DFT results

When ZrGeSi4O12 (C222) is calculated with rigid-ion Morse (force field) (remark: doubtful: the cell and its end members may not have kept one structure), the mixing energy relative to ZrSi2O6 and GeSi2O6 in the C222 structure is 12.20 meV atom⁻¹.